Cr3In2F8(01-1) surface (P-1), terminated by In (out of InF), with F, F, Cr, InF, F, Cr, F, F (out of InF) and Cr beneath by r2SCAN+U+rVV10 => outer atoms move out from slab middle (In) -3.34 Å
GaMnGe (P4/nmm) by DFT (r2SCAN) => volume 16.2 Å³ per atom
HZO (Pc), La_Zr–Ti_Hf pair, alloy with ordered site occupancy by PBE0 (remark: the host may rearrange around La_Zr–Ti_Hf(+1)) => binding energy (positive if they attract) (La_Zr(0) + Ti_Hf(+1) → La_Zr–Ti_Hf(+1)) 0.45 eV
RhMgSr2O6(101) surface (I4/m), terminated by half a layer of Mg, with O beneath by DFT (r2SCAN) => outer atoms move out from slab middle (Mg) -0.44 Å
ilmenite-type VCuO3 (R-3), point defect Va_Cu, under the most favorable growth conditions for the defect by r2SCAN with HSE06 band edges => formation energy with Fermi level in mid gap 0.42 eV
Zr5Ge0.75Sb2.25 (P63/mcm), chemically disordered alloy by DFT (r2SCAN) => volume 21.9 Å³ per atom
Al2PdY(010) surface (Cmcm), Y-terminated, with 2 Al beneath by DFT (r2SCAN) => surface energy 1.34 J/m²
Li8N2Te (I41md), point defect Li_i by r2SCAN with HSE06 band edges => transition level above valence band (+1/0) 3.21 eV, transition level below conduction band (+1/0) 0.18 eV
BiTeSe(001) surface (C2/m), BiTe-terminated, with Se beneath, from the bulk band edges by r2SCAN+rVV10 => electron affinity 4.33 eV
bismuth disulfide(101) surface (P21), S-terminated, with Bi beneath, from the bulk band edges by r2SCAN+rVV10 => ionization potential 5.43 eV
Sr2CaBN3 (P4/mmm), Si on B's site by r2SCAN with HSE06 band edges (remark: further charges may be stable) => zero phonon line (electron capture at charge 0) 1.22 eV, relaxation energy (electron capture at charge 0) 0.62 eV, mean phonon energy (electron capture at charge 0) 67 meV, lower bound on the Huang Rhys factor (electron capture at charge 0) 9.2, classical barrier to nonradiative capture (electron capture at charge 0) 0.14 eV, emission peak if radiative (electron capture at charge 0) 0.60 eV
cobalt hydroxychloride(100) surface (C2/m), Cl-terminated, with OH beneath, from the bulk band edges by r2SCAN+U => ionization potential 5.99 eV